Within WC, SrPdPt3Ag (R3m) (remark: doubtful: it includes the strain energy of another functional's geometry) is found to have a formation energy of -0.4 eV per atom.
Within DFT-PBEsol, HgMg3S2Te2 (P3m1, #156) is found to have an electron effective mass of 0.12 electron masses.
Within GFN1-xTB (tight binding), ordered AgCl0.75Br0.25 (I-42m, #121) is found to have a computed smallest direct gap of 2.644 eV.
Within revM11, Mg4VPAs6 (Cm) is found to have a computed band gap of 5.3 eV.
Within DFT-HSE06, Nb2WC2 (R3m) is found to have a formation energy of -0.5 eV per atom.
Within HSEsol, LaCo (R-3m, #166) (remark: without LO-TO splitting) is found to have a highest zone-center phonon of 265 cm⁻¹.
ScFeO3 (Amm2, #38) was studied in DFT-r2SCAN (remark: not the ground state; without LO-TO splitting), where its highest zone-center phonon equals 691 cm⁻¹.
Within DFT-PBEsol, AgPF6 (Fm-3m) is found to have a computed band gap of 3.1 eV.
CdZrNi2 (P4/mmm, #123) was studied in DFT-r2SCAN, where its resistivity times mean free path, ρλ (in the basal plane) equals 10.73 10⁻¹⁶ Ω m² and its resistivity times mean free path, ρλ (along c) equals 8.951 10⁻¹⁶ Ω m².
CaSrSb2As2 (Pm, #6) was studied in DFT-PBEsol, where its mean distance from the Ca site to its 10 nearest neighbours equals 3.223 Å.
Within vdW-DF, BaScAgS2Te (Cmcm, #63) (remark: doubtful: it includes the strain energy of another functional's geometry) is found to have a formation energy of -1.5 eV per atom.
Within DFT-r2SCAN, L12 TiAl3 (Pm-3m) is found to have a lattice constant a of 3.956 Å, a density of 3.455 g/cm³ and a mean distance to the nearest neighbour of 2.797 Å. Experimentally, TiAl3 (Pm-3m) has a = 3.967 Å (metastable L1_2, AuCu3 type, made by mechanical alloying). Experimentally, TiAl3 (I4/mmm) has a density of 3.35 g/cm³.